Calculated properties

Crystal; Space group; System; Theory; Calculated band gap [eV]
Fe2CoPtNi2; P4mm; -0.8% biaxial strain in the (110) plane; r²SCAN; 0.00
GeSiO4; I-4; -; PBE0; 7.57
Mg2ZnCdPt2O8; Imm2, no. 44; -0.5% [010] uniaxial strain; DD-RSH-CAM; 4.00
OsRuP4; P2/m, no. 10; lattice fixed to that of OsRuAs4; GLLB-SC; 0.97